At the GGA-PBEsol level, the band of the Si-O stretch of OH bonded to Si (the lower in wavenumber of 2 such; one mode per cell) at the reacting site before the step O-H* + O-SiH3* → (O)2SiH2* + H2 (earlier: SiH3(NiPr2) binds at O-H and loses NiPr2 as HNiPr2) on OH-terminated amorphous SiO₂ (4.1 OH nm⁻²) (in-plane cell area of 1.5 nm²) (remark: not checked against measurements; one small patch, and a learned potential made the glass; rough, from few k-points) shows an infrared intensity per cell, sum of the two in-plane polarizations of 600 km/mol.
According to rev-vdW-DF2, the band of the antisymmetric Hf-N stretch of NH2 bonded to Hf (mixed with the motion of the slab's own bonds; the higher in wavenumber of 2 such; one mode per cell) at the reacting site after the step N-H* + N-Hf(NH2)3* → (N)2Hf(NH2)2* + NH3 (earlier: HfCl4 binds at N-H and loses Cl as HCl, then NH3 replaces the grafted group's Cl with NH2, releasing HCl (three times)) on (0001)-oriented β-Si₃N₄ with 6.0 NH₂ and 6.0 NH surface species per nm² (in-plane cell area of 1.5 nm²) (remark: not checked against measurements; the product may have lower forms; less sure, as it couples to atoms that were held) has an IR intensity per cell with the field normal to the surface of 0.3 km/mol.
At the GGA-PBEsol level, the band of the symmetric Sn-H stretch of SnH3 bonded to Si (one mode per cell) at the reacting site after the step SnH4(g) → SnH3* + H* (at two bonded surface atoms (bare Si and bare Si)) on otherwise H-covered Si(110) (1.3 nm² cell) (remark: not checked against measurements; the product may have lower forms) shows an IR intensity per cell with the field normal to the surface of 53 km/mol.
According to GGA-PBEsol, the band of the rock of CH3 bonded to C (mixed with the twist of CH2 bonded to C and Ir; the 3rd highest in wavenumber of 3 such; one mode per cell) at the reacting site after the step ZnEt* → Zn* + Et* (earlier: ZnEt2 dissociates at its bond to Et) on bare Ir(111) (1.0 nm² cell) (remark: not checked against measurements; the product may have lower forms) has an IR intensity per cell with the field normal to the surface of 0.0 km/mol.
According to r²SCAN+rVV10, the band of the bend of OH bonded to two Hf (the 3rd highest in wavenumber of 3 such; one mode per cell) at the reacting site after the step O-H* + HfCl4 → O-HfCl3* + HCl on HfO₂(-111) (monoclinic, hydroxylated, terminal OH 2.3/nm², bridging OH 2.3/nm²) (in-plane cell area of 1.3 nm²) (remark: not checked against measurements; the product may have lower forms) has an IR intensity per cell with the field normal to the surface of 71 km/mol.
At the r²SCAN+rVV10 level, the band of the antisymmetric C-H stretch of CH2 bonded to C and three Mo (one mode per cell) at the reacting site before the step Et* → CH2=CH2* + H* (earlier: Et is adsorbed alone) on bare Mo(110) surface (in-plane cell area of 1.1 nm²) (remark: not checked against measurements) shows an IR intensity per cell with the field normal to the surface of 0.0 km/mol.
At the GGA-PBEsol level, the band of the bend of OH bonded to Ga and In (the 2nd highest in wavenumber of 3 such; one mode per cell) at the reacting site before the step O-H* + O-AlMe2* → (O)2AlMe* + CH4 (earlier: AlMe3 monomer binds at O-H and loses Me as CH4) on OH-terminated amorphous InGaZnO₄ (6.9 OH nm⁻²) (in-plane cell area of 1.2 nm²) (remark: not checked against measurements; one small patch, and a learned potential made the glass) shows an IR intensity per cell with the field normal to the surface of 30 km/mol.